Calculated properties

r²SCAN+D3(BJ)-ATM predicts that Ba2Ag2SeTeF2 [P4mm] (biaxially strained by +1.5% in the (100) plane) has a calculated minimum direct energy gap of 1.707 eV.